With rev-vdW-DF2, we obtain for neutral antisite copper on the arsenic sublattice (next to 3 Ni) in Sr2NiCuAs2 [#187] (periodic cell with 24 atoms) (remark: doubtful) a DOS within ~0.4 eV of EF of 0.425 states/eV per atom.
Calculations on neutral antisite zirconium on the magnesium sublattice in MgZrAuAg [#216] (periodic cell with 32 atoms) with HSE06 yield a DOS within ~0.4 eV of EF of 0.443 states/eV per atom.
Calculations on In3Te4 [R-3m] with N12 yield a DOS within ~0.4 eV of EF of 0.240 states/eV per atom.
Calculations on MgHfPtZn [F-43m] with rMS-RPBEl yield a DOS within ~0.4 eV of EF of 0.408 states/eV per atom.
With r²SCAN+SOC, we obtain for a hafnium-on-niobium substitution (3-fold site) in Nb4GaC3 [#194] (doped with 12.5% hafnium) a DOS within ~0.4 eV of EF of 0.255 states/eV per atom.
With r2SCAN, we obtain for neutral antisite gold on the copper sublattice in AuCu [#51] (periodic cell with 32 atoms) a DOS within ~0.4 eV of EF of 0.270 states/eV per atom.
Calculations on Sb substituting for Pb in MgRuPb2O6 [C2/m] (1 in 6) with mBEEF yield a DOS within ~0.4 eV of EF of 0.207 states/eV per atom, a spin polarization ratio near the Fermi energy of 72.31 %, a total spin magnetic moment of the cell of 7 μ_B and a maximum local spin moment of 1.761 μ_B.
Calculations on a neutral Zn-on-Ge antisite in Cu9Zn2Ge [P4/mmm] (48-atom cell) with HSE06 yield a DOS within ~0.4 eV of EF of 0.227 states/eV per atom.
With r²SCAN+rVV10, we obtain for a neutral Ni vacancy (site 3 of 5) in Mn3FeNi12 [Cmmm] (32-atom cell) a DOS within ~0.4 eV of EF of 0.613 states/eV per atom, a spin polarization ratio near the Fermi energy of -38.87 %, a total spin magnetic moment of the cell of 43.39 μ_B and a maximum local spin moment of 3.695 μ_B.
Calculations on Ba2Zn2Al [C2/m] with HSE06 (remark: doubtful: it relaxed to a cell whose proportions differ from the given one's by over 8%) yield a DOS within ~0.4 eV of EF of 0.685 states/eV per atom.
Calculations on a magnesium-on-palladium substitution in L12 VPd3 (site fraction 1/24) with LDA yield a DOS within ~0.4 eV of EF of 1.028 states/eV per atom, a spin polarization ratio near the Fermi energy of 78.41 % and a maximum local spin moment of 1.571 μ_B.
Calculations on HfZrTiNi4P4 [Pm] with r2SCAN (remark: doubtful: the average over energy may be far from the value at the Fermi level itself, and can even change the other way) yield a DOS within ~0.4 eV of EF of 0.350 states/eV per atom.